CH adsorbed on Al-terminated θ-CuAl2(001)
functional: rev-vdW-DF2
shortest adsorbate-to-substrate C–Al bond distance: 1.98 Å
d_C–H of the adsorbed species: 1.10 Å